LaVO4 [P21/c] / r²SCAN / magnetic moment per atom: 0.00 μ_B/atom
Tl2MnCl4 [I4/mmm, tetragonal] / r2SCAN+rVV10 / magnetic moment per atom: 0.00 μ_B/atom
Pd3Pb [Pm-3m, cubic] / r²SCAN / magnetic moment per atom: 0.00 μ_B/atom
Ag2HgSiSe4 [I-42m] / r2SCAN+rVV10 / magnetic moment per atom: 0.00 μ_B/atom